Within r²SCAN, ZnHf4C2N (R-3m) is found to have a g(EF) of 0.23 per eV per atom.
CuPd2Ba8 (C2/m) was studied in r2SCAN+rVV10, where its g(EF) equals 0.61 per eV per atom.